Computed values

With PBE0-D3(BJ)//ωB97X-D3(BJ), we obtain for dissociative ionization of gaseous Ge(SH)$_4$ by electron impact to give Ge(SH)$_3$ + SH⁺ + 2 e⁻ (remark: not checked against measurements) a thermochemical threshold E$_{th}$(0 K) of 13.38 eV.
Calculations on Si$_2$Cl$_6$ adsorbed on α-quartz SiO$_2$(0001) with 9.7 × 10¹⁴ geminal silanols per cm² (associative (non-dissociative) adsorption at 0.70 nm⁻²) with r²SCAN+rVV10 yield a closest nonbonded contact between adsorbate Cl and surface Si of 3.69 Å, a maximum adsorption-induced Si–Si bond length change of 0.019 Å and a largest change in Si-Cl bond length on adsorption of 0.007 Å.
With r²SCAN with HSE06 band edges, we obtain for interstitial Ag in monoclinic HfO2 in P21/c (remark: a further charge may be stable; a lower state may be missing; the carriers may be the host's own) a highest thermodynamically stable charge state of 3 e and a lowest stable charge state q of -1 e.
With r2SCAN, we obtain for an In atom (bonded to 6 O; 3.32 Å from the defect) at interstitial H (charge -1; as H on metal; nearest metals In at 1.9 Å, Zn at 1.9 Å, In at 2.3 Å, Ga at 3.1 Å and In at 3.3 Å) in low-density a-InGaZnO$_4$ model with ρ = 4.75 g·cm⁻³ (remark: such values missed their lab check, which had only other elements; a learned potential made the glass; usually not the lowest form at this charge; includes a lasting rearrangement of the glass) a ¹¹⁵In quadrupolar coupling constant C_Q of -136 MHz and a η$_Q$ of 0.32.
With LAK + Landauer transport, we obtain for high-Σ asymmetric grain boundary in fcc Cu (Σ75, 52.2°, planes (3 $\bar{4}$ 0)/(2 $\bar{1}$1 10)) with interstitial S (MLFF-screened site, rank 33 out of 62 counting from the most stable, areal solute concentration 1.04 atoms/nm²) (remark: the same calculation in r2SCAN missed its lab check on pure metals' clean boundaries; the solute changed the boundary's structure) a RA_doped − RA_clean of 0.112 fΩ m², a RA of 0.314 fΩ m², a 1 − T̄ (T̄ = mean electron transmission probability) of 26.8 % and a specific Landauer conductance (per unit area) of 0.8536 ×10¹⁵ S/m².
With r2SCAN, we obtain for a Ga atom (bonded to 4 O; 3.79 Å from the defect) at an O vacancy holding one H (charge +1; as H on metal; the missing O was bonded to 2 Ga and 2 Zn; nearest metals Ga at 1.8 Å, Zn at 2.0 Å, Ga at 2.5 Å, Zn at 2.7 Å and Zn at 2.9 Å) in amorphous gallium-zinc oxide (1:1 Ga:Zn) (remark: such values missed their lab check; a learned potential made the glass; the sign means little, as η is near 1) a ⁷¹Ga quadrupole coupling constant (C_Q) of 11.2 MHz and a η$_Q$ of 1.
Calculations on a C$_{Al}$ center in corundum (Al$_2$O$_3$) (charge +1, atom: O with 3 Al at 1.76 to 1.87 Å, 2.8 Å from the defect) with HSE06 ΔSCF on r²SCAN geometries (remark: such values missed their lab check) yield a ΔE$_B$(O 1s) relative to the perfect crystal of -0.73 eV.
With ωB97M-V/SMD//B3LYP-D4 with 12 explicit outer waters, we obtain for [Ce(H$_2$O)$_8$]³⁺(aq) + NO$_3$⁻(aq) ⇌ [Ce(NO$_3$)(H$_2$O)$_7$]²⁺(aq) + H$_2$O (ligand, in any protonation state: nitrate) (remark: this method missed its lab check; the method's mean absolute error on like measurements is 1.8 log units) a log10 K$_{assoc}$ at T = 25 °C of -1.1 and a standard reaction Gibbs energy at 25 °C of 6.5 kJ mol⁻¹.
Calculations on Gd-doped polar orthorhombic ZrO$_2$ (Pca2₁) with Gd on 6.25% of cation sites and charge-compensating vacancies on 1.56% of O sites (+1% biaxial strain relative to the polar phase's (111) plane, lowest-energy orientation for this phase, one Zr$_{30}$Gd$_2$O$_{63}$ SQS cell) with HSE06 on r²SCAN+rVV10 geometries (remark: not checked against measurements; 4f levels left out) yield a top of the occupied states relative to that of the polar orthorhombic Pca2_1 film, anion-aligned of 0.00 eV and a conduction band edge relative to that of the polar Pca21 film, with levels aligned at the anions of 0.00 eV.
With r²SCAN with semicore states, we obtain for an O atom (bonded to 2 In and 1 Ga at 1.86 to 2.18 Å) in amorphous indium-gallium oxide (1:2 In:Ga) (no defects, quench #2) (remark: such values missed their lab check; a learned potential made the glass) a C_Q (e²qQ/h) of ¹⁷O of 5.33 MHz.
Calculations on the reaction C$_2$H$_2$⁺(g) → C$_2$H⁺(g) + H(g) (parent molecule: acetylene) with ωB97M-V//ωB97X-D3(BJ) (remark: not checked against measurements) yield a reaction energy for dissociation at 0 K of 6.09 eV.
With ωB97X-D3(BJ), we obtain for gaseous IrO2Cl⁺ (doublet, cation of: chlorodioxoiridium) a q$_{Hirshfeld}$(Ir) of 0.84 e, a Hirshfeld atomic charge of each O of -0.04 e, a q$_{Hirshfeld}$(Cl) of 0.23 e, a Hirshfeld atomic spin population of iridium of 0.41, an unpaired spin population on each oxygen from Hirshfeld analysis of 0.14 and a Hirshfeld atomic spin population of chlorine of 0.32.
Calculations on gaseous Mo(CO)2(N2)⁺ (quartet, cation of: dicarbonyl(dinitrogen)molybdenum) with ωB97X-D3(BJ) (remark: a ground state's spin is unsure) yield an E$_{ZPE}$ of 0.641 eV, a lowest harmonic frequency of 55 cm-1 and a highest harmonic vibrational frequency of 2471 cm-1.
Calculations on an ordered monolayer of the phosphonic acid C12H27O3P (R-PO(OH)2 → RPO3* + H2, R = dodecyl) on clean Au(111) single-crystal surface (coverage 4.58 molecules nm⁻², 1 per surface cell) with BEEF-vdW on rev-vdW-DF2 geometries (remark: this kind of calculation missed its lab check; such changes were mostly too negative; without the herringbone reconstruction) yield a work function shift ΔΦ on coating of 0.29 eV.
With r²SCAN + Boltzmann transport with a constant relaxation time, we obtain for alpha-Rh$_2$As (DFT-r2SCAN optimised crystal structure) (remark: this method missed its lab check on Hall coefficients for a constant mean free path) an ordinary R$_H$ at 295 K (low-field limit, negative if electron-like) of 2.18 ×10⁻¹⁰ m³/C.
Calculations on the gas-phase reaction Pt(Me-amd)2 + H2O → Pt(OH)(Me-amd) + HMe-amd (Me-amd: N,N'-dimethylacetamidinato) with ωB97M-V//PBE0-D3(BJ) (remark: not checked against measurements) yield a 298 K reaction enthalpy of 146.3 kJ mol⁻¹, a Gibbs free energy of reaction at 298 K and 1 bar of 133 kJ mol⁻¹, a Gibbs free energy of reaction at 500 K and 1 bar of 121 kJ mol⁻¹ and a Gibbs free energy of reaction at 700 K and 1 bar of 108 kJ mol⁻¹.